Compound, System, Functional, Remark, Result
In in place of one Al atom 2.9 Å below the Al-terminated NiAl(100) surface, -, RPBE on rescaled rev-vdW-DF2 geometries, the same calculation in rev-vdW-DF2 missed its lab check on pure metals; the clean slab may be magnetic, E_form(In_Al) with respect to InH3(g) − 3/2 H2(g) and solid Al -0.24 eV
cleavage by aqueous H3PO4 of the Mo–N bond in a MoO2(OH)-NHMoO2OH cluster modeling the oxidized surface of molybdenum nitride, "3 further explicit waters, etchant at 1 mol/L, a path on which the metal first binds the new group", r²SCAN-D4/SMD//B3LYP-D4, "this method missed its lab check; rough, as its top isn't a saddle; the metal has fewer neighbors than in many solids, so may react far more easily than its film; the metal may hold too few waters; ωB97M-V's barriers on metals are below measured ones; forms with a further bridge, which can be much lower, were left out", Gibbs free energy barrier at 25 °C (largest rise from the reactants or any preceding minimum) 20.6 kJ/mol; log10 of the pseudo-first-order Eyring rate constant per bond in s⁻¹ at 25 °C and 1 mol/L etchant 9.2
Al(CH3)2 adsorbed on Al-terminated RuAl(100) precovered with 1.9 dmbd per nm², "1.61 nm² cell, dmbd: 2,3-dimethylbutadiene", rev-vdW-DF2, the program warned about an electronic state, sum of net atomic Bader charges over the adsorbate 0.47 e; adsorbate-induced work function change -0.09 eV; highest harmonic vibrational frequency of the adsorbate 3022 cm^-1
pristine monoclinic ZrO2(-111), "F atom (bonded to Zr of the surface) of the adsorbed product of the step WF5* → WF4* + F* (earlier: WF6 dissociates at its bond to F), coverage 0.75 per nm²", r²SCAN on r²SCAN+rVV10 geometries, the product may have lower forms, "ground-state Bader charge of F -0.72 e; Bader charge on F in the core-hole state, including the charge of the hole 0.01 e; Bader electrons gained by the adsorbate upon core-hole creation (overestimates the charge transfer) 0.20"